DFT results

According to r2SCAN meta-GGA, a Ga atom (bonded to 5 O at 1.84 to 2.07 Å) in a-Ga-Zn-O (cation ratio Ga:Zn = 2:1) (defect-free, quenched sample 8) (remark: such values missed their lab check; a learned potential made the glass) has a ⁷¹Ga NMR quadrupolar coupling parameter C_Q of -7.9 MHz and an asymmetry ηQ of the quadrupole coupling tensor of 0.71. At the LAK on r2SCAN geometries level, a Ga atom (bonded to 5 O; 3.90 Å from the defect) at an O vacancy with two H 3.5 and 4.1 Å away (charge 0; as two H on metals; the missing O was bonded to 1 In and 2 Ga; the metals nearest to the vacant site are Ga at 2.0 Å, In at 2.0 Å, Ga at 2.3 Å, In at 3.0 Å and In at 3.5 Å) in a-In-Ga-O (cation ratio In:Ga = 1:2) (remark: such values missed their lab check; a learned potential made the glass) shows a ⁷¹Ga NMR quadrupolar coupling parameter C_Q of -17.4 MHz.